Ta3NiS6 (P6322), neutral Ta vacancy (site 1 of 2), 40-atom cell, from the pure elements; DFT-LDA (remark: doubtful: it includes the strain energy of another functional's geometry); ΔEf: 4.60 eV
Pb₂Sn₂S₃Se (P4mm), neutral S_Se defect, 32-atom host supercell, chemical potentials taken from the elemental phases; MACE-MPA-0 (machine-learned potential); ΔEf: 0.07 eV
MgIrRhAl (F4̄3m), neutral V_Al defect, 32-atom host supercell, chemical potentials taken from the elemental phases; DFT-LDA (remark: doubtful: it includes the strain energy of another functional's geometry); ΔEf: 5.69 eV
Mg7In4Sn (P-3m1), neutral Mg-on-In antisite (site 1 of 2), 48-atom cell, from the pure elements; r2SCAN+D3(BJ); ΔEf: 0.29 eV
Sr₂Ir₄SnSb₃ (P4̄m2), neutral Sb_Ir defect (site 3 of 3), 30-atom host supercell, chemical potentials taken from the elemental phases; r2SCAN-L (remark: doubtful: it includes the strain energy of another functional's geometry); ΔEf: 2.05 eV
La₂Pt₃InGe₄ (P4̄m2), neutral V_Ge defect (site 1 of 3), 30-atom host supercell, chemical potentials taken from the elemental phases; HSE06 hybrid DFT (remark: doubtful: it includes the strain energy of another functional's geometry); ΔEf: 1.66 eV
Ga₅Al₂Sb₇ (R3m), neutral V_Ga defect (site 4 of 5), 42-atom host supercell, chemical potentials taken from the elemental phases; PBEsol+D3(BJ) (remark: doubtful: it includes the strain energy of another functional's geometry); ΔEf: 2.35 eV
MgZnS2 (P-4m2), neutral He interstitial, under +1.5% of biaxial strain in the (001) plane, 32-atom cell, from the pure elements; optB86b-vdW (remark: doubtful: it includes the strain energy of another functional's geometry); ΔEf: 0.69 eV
Li2WF6 (P-31m), neutral F vacancy, 27-atom cell, from the pure elements; DFT (PBEsol); ΔEf: 5.93 eV
Y₃RuAl₃Sn₂ (P31m), neutral V_Y defect, 27-atom host supercell, chemical potentials taken from the elemental phases; r2SCAN+rVV10+SOC (remark: doubtful: it includes the strain energy of another functional's geometry); ΔEf: 3.86 eV
ScHf2ZrN4 (P2/m), neutral Zr vacancy, 32-atom cell, from the pure elements; r2SCAN+SOC (remark: doubtful: it includes the strain energy of another functional's geometry); ΔEf: 2.51 eV
Cu14ZnIn (P4/mmm), neutral Cu vacancy (site 5 of 5), 32-atom cell, from the pure elements; r2SCAN-L (remark: doubtful: it includes the strain energy of another functional's geometry); ΔEf: 0.74 eV
TiAg₃Zn₁₂ (P4/mmm), neutral V_Zn defect (site 1 of 5), 32-atom host supercell, chemical potentials taken from the elemental phases; r2SCAN meta-GGA; ΔEf: 1.59 eV
Pt2Se3Te, neutral Te-on-Se antisite (site 3 of 3) in a sheet, 24-atom cell, from the pure elements; rVV10; ΔEf: 0.01 eV
La₃YGa₄ (P4/mmm), neutral V_La defect (14-fold site), 32-atom host supercell, chemical potentials taken from the elemental phases; DFT-LDA (remark: doubtful: it includes the strain energy of another functional's geometry); ΔEf: 2.85 eV
Ta2PdC (R-3m), neutral N interstitial, 28-atom cell, from the pure elements; r2SCAN+SOC; ΔEf: -0.14 eV
Hf₃B₂Bi (P6₃/mmc), neutral V_Bi defect, 36-atom host supercell, chemical potentials taken from the elemental phases; HSE06 hybrid DFT (remark: doubtful: it includes the strain energy of another functional's geometry); ΔEf: 1.97 eV
In₇AlPAs₇ (Pmm2), neutral V_In defect (site 4 of 7), 32-atom host supercell, chemical potentials taken from the elemental phases; vdW-DF2 (remark: doubtful: it includes the strain energy of another functional's geometry); ΔEf: 1.62 eV
Ni₃Zn (I4/mmm), neutral V_Zn defect, Ni-rich limit, 32-atom supercell; BEEF-vdW (remark: doubtful: it includes the strain energy of another functional's geometry); ΔEf: 1.45 eV
Hf8CN5 (Cm), neutral O interstitial, 28-atom cell, from the pure elements; DFT-LDA (remark: doubtful: it includes the strain energy of another functional's geometry); ΔEf: -5.83 eV
Zr₃TaC₂N₂ (R3̄m), neutral N_C defect, 32-atom host supercell, chemical potentials taken from the elemental phases; r2SCAN+SOC (remark: doubtful: it includes the strain energy of another functional's geometry); ΔEf: -1.19 eV
Pd12CuSb3 (P4/mmm), neutral Sb vacancy (site 1 of 2), 32-atom cell, from the pure elements; AM05 (remark: doubtful: it includes the strain energy of another functional's geometry); ΔEf: 3.45 eV
Ga₂AlTe₃ (C2/m), neutral Xeᵢ defect, 36-atom host supercell, chemical potentials taken from the elemental phases; r2SCAN+D4 (remark: doubtful: it includes the strain energy of another functional's geometry); ΔEf: 3.74 eV
HfTi2SiO8 (Imm2), neutral Si-on-Ti antisite (site 1 of 2), 48-atom cell, from the pure elements; r2SCAN meta-GGA (remark: doubtful: the cell's symmetry or starting geometry may have kept it from a lower structure); ΔEf: 2.09 eV
Hf₃W₃C₄Si₂ (P3m1), neutral W_Hf defect (site 2 of 3), 48-atom host supercell, chemical potentials taken from the elemental phases; MACE-MPA-0 (machine-learned potential); ΔEf: 1.41 eV
Pb₆SSe₂Te₃ (P3m1), neutral V_Pb defect (site 4 of 6), 36-atom host supercell, chemical potentials taken from the elemental phases; r2SCAN+rVV10+SOC (remark: doubtful: it includes the strain energy of another functional's geometry); ΔEf: 2.01 eV
Mg₂InAl₃O₈ (C2/m), neutral V_O defect (next to 1 Al), 28-atom host supercell, chemical potentials taken from the elemental phases; AM05 (remark: doubtful: it includes the strain energy of another functional's geometry); ΔEf: 4.96 eV
Rh₅GaS₈ (F222), neutral Ga_Rh defect (6-fold site), 28-atom host supercell, chemical potentials taken from the elemental phases; SevenNet-0 (machine-learned potential) (remark: doubtful); ΔEf: -0.36 eV
Cs₂Al₂P₂O₉ (P1̄), neutral V_O defect (site 4 of 5), 45-atom host supercell, chemical potentials taken from the elemental phases; DFT-LDA (remark: doubtful: it includes the strain energy of another functional's geometry); ΔEf: 4.54 eV
Hf₂TaIr (P4/mmm), neutral V_Ir defect, 32-atom host supercell, chemical potentials taken from the elemental phases; DFT (PBEsol); ΔEf: 2.27 eV
La2Pd5Zn2 (P4/mmm), neutral La vacancy (16-fold site), 36-atom cell, from the pure elements; HSE06 hybrid DFT (remark: doubtful: it includes the strain energy of another functional's geometry); ΔEf: 3.29 eV
rock-salt ScP (Fm3̄m), neutral V_Sc defect, P-rich limit, 32-atom supercell; r2SCAN meta-GGA; ΔEf: 3.39 eV